Fe5Mn3Pt2 (R-3m, #166) by PBE → density of states within about 0.2 eV of the Fermi energy 1.469 states/eV per atom, electron spin polarization in an energy window around E_F -0.70 %, maximum atom-resolved spin moment 2.767 μB
LiLaGeP2 (Pmmm) by PBE (remark: doubtful) → density of states within about 0.2 eV of the Fermi energy 0.295 states/eV per atom
Sr2NbZrO6 (P4/mmm, #123), under 5 GPa by PBEsol → density of states within about 0.2 eV of the Fermi energy 0.201 states/eV per atom
Ni4N (P-43m, #215), -1% (001) biaxial strain by PBE → density of states within about 0.2 eV of the Fermi energy 0.926 states/eV per atom, E_strained − E_unstrained 0.193 meV/atom, average in-plane normal stress (+ tensile, − compressive) -0.291 GPa
MgCu2ZrO4 (P-6m2, #187) by AM05 (remark: doubtful) → density of states within about 0.2 eV of the Fermi energy 0.465 states/eV per atom
SnGe7 (Amm2, #38), [100] axis strained uniaxially by -2% by GFN1-xTB (tight binding) → density of states within about 0.2 eV of the Fermi energy 0.044 states/eV per atom, E_strained − E_unstrained 2.703 meV/atom, uniaxial tensile stress (negative in compression) -1.668 GPa
Pb2BiTaO6 (P4/mmm) by PBE → density of states within about 0.2 eV of the Fermi energy 0.173 states/eV per atom
Ni2Au2In3Sn3 (P3m1, #156), -0.8% (10-10) biaxial strain by rSCAN → density of states within about 0.2 eV of the Fermi energy 0.303 states/eV per atom